First-principles data

DFT (r2SCAN) run on aluminium (Fm3̄m), Si-F pair (Si on Al's site and F off-centre on a vacant Al site), 3.27 Å pair in a 108-site cell, parent sites 3.99 Å apart, 2 host atoms common to both first shells, F–Al coordination number 3 finished: change in relaxation volume upon pair formation = 0.1 Å³, largest shift in position of any host atom = 0.18 angstrom, Si Bader charge = -1.63 e, shortest silicon-aluminum distance = 2.75 angstrom, displacement of Si from the ideal lattice site = 0.03 angstrom, F Bader charge = -1.04 e
DFT (r2SCAN) run on copper (Fm3̄m), B-B pair (interstitial B), 108-site supercell, B–B distance 1.75 Å, 2 shared host neighbors, each B coordinated by 6 Cu finished: change in relaxation volume upon pair formation = -0.4 Å³, largest shift in position of any host atom = 0.50 angstrom, B Bader charge = -0.28 e, shortest boron-copper distance = 1.97 angstrom